DFT results

| formula | space group | system | theory | remark | result |
|---|---|---|---|---|---|
| β-Ga2O3 | - | P incorporated on the O sublattice, charge 0, spin 1/2, on the O site with 3 Ga at a mean 1.91 Å, about Cs symmetry, nucleus: O with 3 Ga at 1.84 to 1.96 Å, 3.16 Å from the atom with the most spin, mean of 2 alike | DFT-HSE06 | this charge is never the stable one | ¹⁷O A-tensor eigenvalue of smallest magnitude -14.2 MHz; ¹⁷O A-tensor eigenvalue of intermediate magnitude -14.3 MHz; ¹⁷O A-tensor eigenvalue of largest magnitude -26.0 MHz; core-polarization contribution to the ¹⁷O isotropic hyperfine coupling constant 2.83 MHz |
| aqueous cleavage of the Si-Si bond of Si(SiH3)(CH3)(OH)-SiH3 (a cluster model of silicon with carbon) by OH⁻ | - | 3 additional explicit water molecules, 1 M etchant, associative mechanism | ωB97M-V/C-PCM//B3LYP-D4 | this method missed its lab check; the change with temperature is unreliable; B3LYP-D4 and ωB97M-V disagree, so the saddle may be misplaced | log10(k_Eyring/s⁻¹) per bond at 80 °C with 1 mol/L etchant 4.9 |
| Si | Fd-3m | recoiling Si atom, PKA bonded to 4 Si, 144-atom supercell, T = 0 K, recoil about 3° off [100] and 52° from the direction to a bonded neighbor, impact parameter 1.9 Å with the Si atom 1.4 Å ahead, single trajectory at a PKA energy of 15.7 eV | r²SCAN molecular dynamics | - | recoil atom displacement after 3.26 fs 0.34 Å; recoil atom displacement after 5.51 fs 0.56 Å; recoil atom displacement after 7.86 fs 0.78 Å; recoil atom displacement after 11.67 fs 1.11 Å; recoil atom displacement after 17.34 fs 1.56 Å; recoil atom displacement after 24.99 fs 2.12 Å |
| InGaZnO4 in the amorphous phase | - | Zn atom (bonded to 4 O; 4.00 Å from the defect) at an O vacancy holding two H (charge +2; as one H on metal and a hydroxyl; the missing O was bonded to 2 In, 1 Ga and 1 Zn; nearest metals In at 2.0 Å, Zn at 2.1 Å, Ga at 2.3 Å, In at 2.8 Å and Zn at 3.2 Å) | DFT-r2SCAN | not checked against measurements; a learned potential made the glass; without the cell's charged background, about 0.2 eV higher per unit of positive charge; with the core hole its sign may differ | initial-state chemical shift of the Zn 1s binding energy from its mean in the defect-free film 0.46 eV; initial-state contribution to the Zn 1s binding energy shift, referenced to the same atom with no defect present 0.10 eV |